Computed values

compound; case; method; remark; negative of the energy of occupied level 9 relative to vacuum, counted from the highest, degenerate levels grouped [eV]; negative of the energy of occupied level 10 relative to vacuum, counted from the highest, degenerate levels grouped [eV]
gaseous AsH2Et; name: ethylarsine; G0W0@ωB97X-D3(BJ)//ωB97X-D3(BJ); not checked against measurements; 21.1; 24.5